At the PET-OMAD-S (machine-learned potential) level, a 2D sheet of BrGe2P (in-plane strain: -2.4%, biaxial) shows an energy relative to the unstrained cell of 7.252 meV/atom and a mean in-plane stress, positive in tension of -2.434 N/m.
According to PET-OMat-S (machine-learned potential), BiFeO6Sc2 (R3, No. 146) ((11-20) plane strained biaxially by +4.5%) has an energy relative to the unstrained cell of 30.76 meV/atom and a mean in-plane stress, positive in tension of 8.147 GPa.
At the PET-OMAD-S+D3(BJ) (machine-learned potential) level, ordered MoS0.75Te1.25 (Pm, No. 6) ((001) plane strained biaxially by +3%) shows an energy relative to the unstrained cell of 22.01 meV/atom and a mean in-plane stress, positive in tension of 5.441 GPa.
At the SevenNet-0+D3(BJ) (machine-learned potential) level, γ-lithium arsenate (Pnma, No. 62) (+1.5% biaxial (001) strain at constant perpendicular cell length) shows an energy relative to the unstrained cell of 2.538 meV/atom and a mean in-plane stress, positive in tension of 2.409 GPa.